Calculated properties

1. Hf3Co2RhGa3 (space group No. 189): r²SCAN quadrupole coupling size (Ga) 20.4 MHz, highest NQR line (Ga) 10.3 MHz
2. Gd2HfO5 (space group No. 63): r²SCAN quadrupole coupling size (Hf) 1616 MHz, highest NQR line (Hf) 309 MHz
3. Co2Ga2Sn (space group No. 164): r²SCAN quadrupole coupling size (Ga) 38.3 MHz, highest NQR line (Ga) 19.1 MHz, field gradient Vzz (Sn) 26.6 ×10²¹ V/m², field gradient's asymmetry (Sn) 0.03
4. Sr2MgNi4Sn3 (space group P-4m2): r²SCAN quadrupole coupling size (Mg) 4.86 MHz, highest NQR line (Mg) 1.46 MHz